Calculated properties

Calculations on the PdNiSi₂(010) surface (Pmmn) (9.9 Å thin film) with r2SCAN meta-GGA yield a mean distance to the nearest neighbour of 2.349 Å, a distance between the film's outermost nuclei of 8.238 Å and a shortest distance between two atoms of 2.278 Å.

With MACE-MPA-0 (machine-learned potential), we obtain for LaCuSbO (P4/nmm) a formation energy of -1.77 eV/atom.

With DFT (PBEsol), we obtain for ZnHfO₃ (R3c) a volume of 11.4 Å³/atom.

With DFT-LDA, we obtain for the Sc₃GaN₄(100) surface (I4/mmm) (6.7 Å thin film) (remark: doubtful: it includes the strain energy of another functional's geometry) a surface energy of 1.41 J/m2.